Computed values

elementary step SiH4(ads) + Cl(ads) → SiH3(ads) + HCl(ads) on the Si-terminated (110) surface of Mo5Si3 | r2SCAN+rVV10//rev-vdW-DF2 (remark: the same calculation in rev-vdW-DF2 missed its lab check; only an estimate, as no saddle converged) | barrier height from the separately adsorbed reactants: 2.05 eV
amorphous indium gallium zinc oxide with an atomic ratio of In:Ga:Zn = 1:4:1, O atom (neighbours Ga at 1.84 Å (which has 4 O), Zn at 2.03 Å (4 O), In at 2.07 Å (5 O)), sample 6, generated by quenching, no defect introduced, smeared by 1 eV, energy axis anchored to the peak position measured for ZnO | LAK with a full core hole on r2SCAN geometries (remark: such values missed their lab check; a learned potential made the glass) | photon energy at which the O K-edge absorption cross section first reaches 0.25 Mb: 531.68 eV | center of gravity of the O K-edge absorption from 528 to 548 eV: 538.38 eV | location of the 1st of 3 maxima in the O K-edge absorption cross-section: 533.0 eV | photon energy of O K-edge absorption peak 2 of 3: 536.8 eV | O K-edge XANES peak position (peak 3 of 3): 538.7 eV
reaction Ti(CH3CH(CH3)O)2* → Ti(CH3CH(CH2)O)(CH3CH(CH3)O)* + H* on Si/Ti-terminated C54-TiSi2(131) (axes a < b < c) | harmonic transition-state theory on r2SCAN+rVV10//rev-vdW-DF2 (remark: the same calculation in rev-vdW-DF2 missed its lab check on barriers; the barrier may be too low, as DFT didn't follow the whole path) | log10 of the forward rate coefficient in s⁻¹ at 200 °C: 4.5 | log10 of the forward rate coefficient in s⁻¹ at 300 °C: 5.8 | log10 of the forward rate coefficient in s⁻¹ at 400 °C: 6.8 | base-10 logarithm of the per-site reverse rate constant in s⁻¹ at 300 °C and unit coverages: 8.6
interstitial H in amorphous In2O3 (in cells of 150 atoms), 150-atom cell, configuration 2 | HSE06 (relaxed in HSE06) (remark: a learned potential made the glass; the activation energy is too high, to judge by measurements on In-Ga-Zn oxides) | long-range migration enthalpy E_m from the ground-state site, q = +1: 1.43 eV
the reaction Zr(CH3C(CH2)CH3)Cp2Cl* → ZrCp2Cl* + CH3C(CH2)CH3* on Al-terminated D023-ZrAl3(110) | harmonic transition-state theory on r2SCAN+rVV10//rev-vdW-DF2 (remark: the same calculation in rev-vdW-DF2 missed its lab check on barriers; no saddle was found on the path) | log10 of the forward rate coefficient in s⁻¹ at 200 °C: 11.5 | log10 of the forward rate coefficient in s⁻¹ at 300 °C: 12.0 | log10 of the forward rate coefficient in s⁻¹ at 400 °C: 12.3 | base-10 logarithm of the per-site reverse rate constant in s⁻¹ at 300 °C and unit coverages: 5.8
CH3C* → CH2C* + H* on Ir(100) | RPBE//rev-vdW-DF2 | energy barrier for the surface reaction from the adsorbed initial state: 0.92 eV
nickel monosilicide (space group Pnma), P diffusing interstitially, ground state P_Si with the Si atom pushed out, slow axis [001] | r2SCAN + harmonic transition-state theory (remark: not checked against measurements; the lowest interstitial has a host atom off its site, which may take a high barrier to reach; in the undisturbed crystal it would dissolve less, bind to vacancies much more strongly and perhaps move faster; one saddle of the network is mostly a move of host atoms, with an assumed prefactor; most of the impurity would be trapped at vacancies, so a measured diffusivity would be lower; reaching this path from the most stable site may cost more) | base-10 logarithm of the diffusivity D (m²/s) at 100 °C: -31.7 | base-10 logarithm of the diffusivity D (m²/s) at 400 °C: -20.5 | base-10 logarithm of the diffusivity D (m²/s) at 800 °C: -15.4 | effective activation energy of diffusivity, −k_B d(ln D)/d(1/T), at 400 °C: 1.86 eV | log10 D_0 (D_0 in m²/s, T = 400 °C): -6.5
amorphous indium gallium zinc oxide with an atomic ratio of In:Ga:Zn = 10:1:1, In atom (bonded to 5 O; to 6 O without the defect; 3.99 Å from the defect) at an O vacancy (charge +2; the missing O was bonded to 4 In; nearest metals In at 2.3 Å, In at 2.5 Å, In at 2.5 Å, In at 3.1 Å and In at 3.6 Å) | r2SCAN (remark: such values missed their lab check, which had only other elements; a learned potential made the glass) | C_Q (e²qQ/h) of ¹¹⁵In: 312 MHz | asymmetry parameter of the nuclear quadrupole interaction: 0.38
Ni3Si (space group Pm-3m), Li migration by the vacancy mechanism, on Ni's site, paired with a vacancy of Ni, rich limits set by the pure elements or spontaneous vacancies, ignoring other compounds | PBEsol on r2SCAN geometries (remark: the same calculation in r2SCAN missed its lab check; an upper bound; diffusion in real samples may be far faster) | diffusion activation energy at the equilibrium vacancy concentration under Ni-rich conditions: 2.69 eV | diffusion activation energy at the equilibrium vacancy concentration under Si-rich conditions: 1.99 eV
gallium monoarsenide (space group F-43m), substitutional Bi on the As site at the Ga core of the Lomer edge dislocation, Burgers vector 1/2⟨110⟩, line along ⟨110⟩, glide plane (001), core structure: 5/7 ring, one defect per 16.0 Å of line | HSE06 on r2SCAN geometries (remark: not checked against measurements; the crystal between the cell's cores is strongly sheared) | ground-state charge of the core-segregated defect, Fermi level 47% of the gap above the valence band edge: 0.00 e | ground-state charge of the defect in bulk material away from the dislocation, Fermi level 47% of the gap above the valence band edge: 0.00 e
wurtzite aluminium nitride (space group P6_3mc), point defect Ir_Al, total magnetic moment 3 μB for q = -1 and 2 μB for q = -2 | r2SCAN (remark: from an extrapolated curve; such barriers missed their lab check, and real ones can be far lower) | classical thermal barrier for electron capture from the 1D configuration-coordinate model, starting charge state -1: 0.01 eV
Zn_Al near the a-Al2O3/a-In3GaZn2O8 interface, 4-coordinated site (all O) in amorphous Al2O3, 1.2 Å away from interface 2 | HISS (remark: one site in one model; involves a charge at which the stack's own anions bond to each other; the same calculation in HSE06 missed its lab check) | spacing of the (q/q−1) and (q+1/q) charge transition levels, U_eff = ε(q/q−1) − ε(q+1/q), at q = 0: -0.36 eV
surface reaction AlI4* → AlI3* + I* over θ-CuAl2(101) (Al/Cu termination) | harmonic transition-state theory on optB88-vdW//rev-vdW-DF2 (remark: the same calculation in rev-vdW-DF2 missed its lab check on barriers) | log10 of the forward rate coefficient in s⁻¹ at 200 °C: 8.9 | log10 of the forward rate coefficient in s⁻¹ at 300 °C: 9.5 | log10 of the forward rate coefficient in s⁻¹ at 400 °C: 10.0 | base-10 logarithm of the per-site reverse rate constant in s⁻¹ at 300 °C and unit coverages: 1.7
dissociation of adsorbed Ni(CH2CHCH2)2 into adsorbed Ni(CH2CHCH2)(CH2CCH2) and adsorbed H on Ni-terminated δ-Ni2Si(100), axes ordered b < a < c, at a N(CH3)2 precoverage of 2.9 nm⁻², slab cell with a surface area of 1.05 nm² | optB88-vdW//rev-vdW-DF2 (remark: the same calculation in rev-vdW-DF2 missed its lab check on clean surfaces' barriers; the layer rearranges into a higher form than its reference, and a lower one may exist; it binds differently on the clean surface) | ΔE_a,app (covered − clean), with gas-phase reference states: 1.48 eV
an O vacancy holding one H in amorphous In-Si-Zn oxide (In:Si:Zn = 3:1:2), Fermi level at the conduction band minimum, against ½O2 and ½H2 | HISS (remark: a learned potential made the glass; not checked against measurements) | site-to-site variation (standard deviation) of ΔH_f for the defect with charge +1: 0.37 eV
Aurivillius-phase strontium bismuth tantalum oxide (space group Cmc2_1), point defect Gd_Ta, chemical potentials referenced to the elemental phases | HSE06 (remark: a hybrid suits this metal reservoir poorly; the guest's 4f shell is frozen; not checked against measurements) | midgap formation energy: 2.57 eV | stable charge state q at midgap E_F: -2 e | formation energy in the 0 charge state with the Fermi level at the valence band maximum: 3.87 eV | formation energy in the -2 charge state with the Fermi level at the valence band maximum: 6.33 eV
the gas-phase protolysis SiCl(CH3)2(OH) + H2O → SiCl(CH3)(OH)2 + CH4 | r2SCAN-D4//ωB97X-D3(BJ) (remark: the same calculation in ωB97M-V missed its lab check on activation energies) | enthalpy of the singlet transition state relative to the separated reactants at 298 K: 143.1 kJ/mol
AlAs (space group F-43m) doped with 6.8×10²⁰ cm⁻³ Ge occupying 3.12% of the Al sublattice, neutral dopants on a regular lattice, r2SCAN cell of the dopant-free crystal, SOC off | TASK on r2SCAN geometries (remark: not checked against measurements) | calculated mean energy of the in-gap dopant band (majority spin, VBM = 0): 1.99 eV | calculated bottom of the majority-spin impurity band in the band gap, measured from the valence band maximum: 1.70 eV | calculated in-gap impurity band (IB) upper edge for majority spin (VBM = 0): 2.06 eV | fractional occupancy f of the majority-spin impurity band within the gap: 98 % | Ge character of the majority-spin in-gap impurity band: 31 % | proportion of the impurity-induced majority-spin gap states on the germanium atom's nearest neighbours: 47 %
Cl on O's site in amorphous InGaZnO4 (cooled at 270 K/ps), at an O site originally bonded to Ga at 1.82 Å, In at 2.14 Å, In at 2.32 Å | HSE06 (relaxed in HSE06) (remark: a learned potential made the glass; not checked against measurements; one site in one model; includes a lasting rearrangement of the glass) | Fermi level, counted upwards from the conduction band minimum, at which the ion takes two electrons and parts into a neutral O vacancy and a distant ion (charge +1): 0.35 eV
beta-Ga2O3 (space group C2/m), Fe on Ga's site, octahedral Ga site, charge +1, 2 unpaired electrons | HSE06 | Fe self-force constant along the softest principal axis: 26.9 eV/Å² | on-site force constant of Fe along the intermediate principal axis: 30.1 eV/Å² | largest eigenvalue of the on-site force-constant matrix of Fe: 32.1 eV/Å²
wurtzite beryllium monoxide, point defect F_O, total spin moment of 1 μB in the -2 charge state and 0 μB in the -3 charge state, with a metastable structure in the -2 charge state | HSE06 (remark: it has rearranged away from the named sites; one charge is never the lowest (negative U)) | ΔQ (-2/-3): 4.73 amu^½ Å | largest single-atom relaxation between charge states -2 and -3: 0.85 angstrom
Li-V co-doped wurtzite AlN with 8.33% Li and 8.33% V on the cation sites, σ = 0, Al40Li4V4N48 SQS (one configuration), homogeneous P reversal, wurtzite → h-BN-like → inverted wurtzite | HSE06 on r2SCAN+rVV10 geometries (remark: not checked against measurements; a structure wasn't relaxed in its final electronic state; a structure has almost no gap, so the k-mesh may be too coarse) | ferroelectric switching energy barrier: 86.9 meV per formula unit
rutile SnO2 (space group P42/mnm), F on O's site next to In on Sn's site, in its lowest form at each charge | DD-r2SCAN (remark: not checked against measurements) | P_min (q = 0), lowest principal value of the elastic dipole tensor P_ij (P > 0 for expansion): 2.7 eV | middle principal value of the elastic dipole tensor P_ij at q = 0 (positive = expands the crystal): 7.5 eV | maximum eigenvalue of the elastic dipole tensor P_ij for q = 0 (positive = expansive): 9.2 eV
hydroxylated monoclinic ZrO2 (-111) facet with 4.5 μ-OH groups per nm², O atom (bonded to C, and to Zr of the surface) of intact adsorbed EtCOOH, surface coverage 0.75 nm⁻² | HSE06 ΔSCF on r2SCAN+rVV10 geometries (remark: not checked against measurements; at best metastable, as a reacted form is lower; a bond of the surface opens) | E_B(O 1s) minus E_B of O bonded to C in gaseous EtCOOH: -1.31 eV
wolfram (space group Im-3m), ordered alloy with Sc substituting for 1 of 16 W atoms, neutral W15Sc supercell, space group Pm-3m, uniaxial tension along [100], transverse stresses relaxed | r2SCAN (remark: not checked against measurements; earlier instabilities weren't tested) | ideal tensile strength σ_ideal at the first Cauchy stress maximum: 31.3 GPa | engineering tensile strain at peak stress: 15 % | ideal tensile strength change (σ_alloy − σ_host)/σ_host: -3.3 %
amorphous Ga-Zn-O with Ga:Zn = 1:1, Zn atom (bonded to 4 O at 1.91 to 2.11 Å) (the higher in coupling of 2 such), no defects, quench #7 | LAK on r2SCAN geometries (remark: such values missed their lab check; a learned potential made the glass) | ⁶⁷Zn NMR quadrupolar coupling parameter C_Q: 38.5 MHz
monoclinic hafnium dioxide (space group P2_1/c), nearest-neighbor Cu_i–Ca_Hf pair, charge 0, spin 1/2, about C1 symmetry, nucleus: Cu with 4 O at 1.90 to 1.94 Å, 1 Ca at 2.52 Å and 1 Hf at 2.58 Å, part of the defect and with the most spin | DD-PBE0 on HSE06 geometries | site spin magnetisation (Voronoi-cell integration): 0.638 electrons
ordered AlSb0.5As0.5 (space group P-4m2), point defect H_As, atomically ordered alloy | G₀W₀@r2SCAN + r2SCAN+rVV10 relaxation energies (remark: spin-orbit coupling matters here, and is left out; a charge may not be stable; not converged with the cell's size; not checked against measurements) | trap level E_t − E_v (-/0): 1.49 eV
polar orthorhombic (Pca21) ZrO2 with In on 6.25% of the cation sites and compensating vacancies on 1.56% of the O sites, (001) film at +2% biaxial strain, one quasi-random Zr30In2O63 cell, uniform polarization reversal with oxygen crossing the cation planes, through Pbcm | r2SCAN+rVV10 | mean anion–cation relative displacement: 0.748 angstrom | effective charge of an anion over its travel: -2.08 e
Ru(0001), with a quarter layer of O in hcp hollows (2×2), band of the skeletal bend at N bonded to two C and two Ru (mixed with the symmetric Ru-N stretch of N bonded to two C and two Ru; the higher in wavenumber of 2 such; one mode per cell) at the reacting site after the step Hf(NMe2)4 → Hf(NMe2)3* + NMe2*, 1.0 nm² cell | PBEsol (remark: not checked against measurements; the product may have lower forms) | infrared band strength per cell for out-of-plane polarisation: 0.2 km/mol
bare Cu(111), Br atom (in BrH2Si; bonded to Si, and to Cu of the surface) of reacted SiH2Br2 (split into BrH2Si (on Cu) and Br (on Cu)), coverage 1.14 per nm² | RPBE ΔSCF on r2SCAN+rVV10 geometries (remark: its lab check passed, but had no case like this; other products may be lower) | Br 3d5/2 core-level binding energy (CLBE, Fermi-level reference, aligned to one measured peak): 69.16 eV
an As dangling bond (backed by two Ga and one As) near the interface of Al2O3 on As-terminated GaAs(001), 1.6 Å into the GaAs from interface 2, the lower As-terminated (001) face of GaAs against Al2O3, total charge +1, reaction: As-H + H on an anion → bare As + H2 | r2SCAN + transition-state theory with a kT/h prefactor (remark: one path at one site in one model; the bonds that change differ from those named; an end point may not be fully relaxed; more than one step, with one saddle converged; not checked against measurements) | log10 of the zero-point-energy-corrected forward reaction frequency in Hz (s⁻¹) at 125 °C: 5.7 | log10 of the zero-point-energy-corrected forward reaction frequency in Hz (s⁻¹) at 400 °C: 8.9